unsupported 6-cation-layer Hf0.5Zr0.5O2 (101) slab cleaved from the tetragonal P42/nmc phase, Miller indices for a 3.6 × 3.6 × 5.2 Å cell, alternate Hf and Zr planes, bare, 1 Sr_Hf and 1 V_O per 45 Å² of cell area, dopants placed mid-slab / r2SCAN+rVV10 (remark: not checked against measurements; the doped film is only metastable) / mean change on doping in the bond vectors of cation layer 1 (counted from the surface, mean of both faces): 0.27 Å / mean change on doping in the bond vectors of cation layer 2 (counted from the surface, mean of both faces): 0.31 Å / mean change on doping in the bond vectors of cation layer 3 (counted from the surface, mean of both faces): 0.20 Å
free-standing HfO2 slab (parent phase: antipolar orthorhombic Pbca, orientation: (001), cation layers: 6), indexed on a 10.0 × 5.2 × 5.0 Å cell, bare, doped with 1 Al for Hf and 1 interstitial H per 52 Å² cell, dopants in the middle layers / r2SCAN+rVV10 (remark: not checked against measurements) / mean change on doping in the bond vectors of cation layer 1 (counted from the surface, mean of both faces): 0.12 Å / mean change on doping in the bond vectors of cation layer 2 (counted from the surface, mean of both faces): 0.08 Å / mean change on doping in the bond vectors of cation layer 3 (counted from the surface, mean of both faces): 0.10 Å
M-phase (P21/c) ZrO2 (111) film with 6 layers of metal ions and vacuum on both sides, clean surfaces, 2 Y substituting for Zr and 1 O vacancy per 49 Å² cell, dopants in the central layers / r2SCAN+rVV10 (remark: not checked against measurements) / mean change on doping in the bond vectors of cation layer 1 (counted from the surface, mean of both faces): 0.05 Å / mean change on doping in the bond vectors of cation layer 2 (counted from the surface, mean of both faces): 0.10 Å / mean change on doping in the bond vectors of cation layer 3 (counted from the surface, mean of both faces): 0.29 Å
M-phase (P21/c) ZrO2 (001) film with 6 layers of metal ions and vacuum on both sides, (2×1) surface supercell, unpassivated, 1 Zn_Zr + 1 V_O per 54 Å², dopants in the top cation layer / r2SCAN+rVV10 (remark: not checked against measurements) / mean change on doping in the bond vectors of cation layer 1 (counted from the face near the dopants): 0.49 Å / mean change on doping in the bond vectors of cation layer 2 (counted from the face near the dopants): 0.24 Å / mean change on doping in the bond vectors of cation layer 3 (counted from the face near the dopants): 0.07 Å / mean change on doping in the bond vectors of cation layer 4 (counted from the face near the dopants): 0.03 Å / mean change on doping in the bond vectors of cation layer 5 (counted from the face near the dopants): 0.02 Å / mean change on doping in the bond vectors of cation layer 6 (counted from the face near the dopants): 0.01 Å
substrate-free ultrathin film of anatase-type TiO2 (parent space group I41/amd, (101) orientation, 6 cation layers), (2×1) surface supercell, unpassivated, 2 Gd_Ti + 1 V_O per 39 Å², dopants in the top cation layer / r2SCAN+rVV10 (remark: not checked against measurements) / mean change on doping in the bond vectors of cation layer 1 (counted from the face near the dopants): 0.88 Å / mean change on doping in the bond vectors of cation layer 2 (counted from the face near the dopants): 0.16 Å / mean change on doping in the bond vectors of cation layer 3 (counted from the face near the dopants): 0.06 Å / mean change on doping in the bond vectors of cation layer 4 (counted from the face near the dopants): 0.03 Å / mean change on doping in the bond vectors of cation layer 5 (counted from the face near the dopants): 0.01 Å / mean change on doping in the bond vectors of cation layer 6 (counted from the face near the dopants): 0.01 Å
M-phase (P21/c) Hf0.5Zr0.5O2 (-111) film with 6 layers of metal ions and vacuum on both sides, Hf and Zr in alternate planes, 2×1 cell, bare, doped with 1 Si for Hf per 88 Å² cell, dopants in the second cation layer / r2SCAN+rVV10 (remark: not checked against measurements) / mean change on doping in the bond vectors of cation layer 1 (counted from the face near the dopants): 0.11 Å / mean change on doping in the bond vectors of cation layer 2 (counted from the face near the dopants): 0.23 Å / mean change on doping in the bond vectors of cation layer 3 (counted from the face near the dopants): 0.10 Å / mean change on doping in the bond vectors of cation layer 4 (counted from the face near the dopants): 0.03 Å / mean change on doping in the bond vectors of cation layer 5 (counted from the face near the dopants): 0.01 Å / mean change on doping in the bond vectors of cation layer 6 (counted from the face near the dopants): 0.00 Å
a free-standing (001) film of 6 cation layers cut from polar orthorhombic (Pca21) HfO2, polar axis c, 1×2 cell, with 2 × (OH⁻ added on the positive face and H⁺ added on the negative face), doped with 1 Be for Hf and 1 O vacancy per 52 Å² cell, dopants in the middle layers / r2SCAN+rVV10 (remark: not checked against measurements) / mean change on doping in the bond vectors of cation layer 1 (counted from the polarization's positive face): 0.02 Å / mean change on doping in the bond vectors of cation layer 2 (counted from the polarization's positive face): 0.04 Å / mean change on doping in the bond vectors of cation layer 3 (counted from the polarization's positive face): 0.18 Å / mean change on doping in the bond vectors of cation layer 4 (counted from the polarization's positive face): 0.55 Å / mean change on doping in the bond vectors of cation layer 5 (counted from the polarization's positive face): 0.55 Å / mean change on doping in the bond vectors of cation layer 6 (counted from the polarization's positive face): 0.50 Å
M-phase (P21/c) HfO2 (-111) film with 6 layers of metal ions and vacuum on both sides, with 2 H2O taken up on each face, doped with 2 N for O and 1 O vacancy per 44 Å² cell, dopants in the middle layers / r2SCAN+rVV10 (remark: not checked against measurements) / mean change on doping in the bond vectors of cation layer 1 (counted from the surface, mean of both faces): 0.03 Å / mean change on doping in the bond vectors of cation layer 2 (counted from the surface, mean of both faces): 0.08 Å / mean change on doping in the bond vectors of cation layer 3 (counted from the surface, mean of both faces): 0.23 Å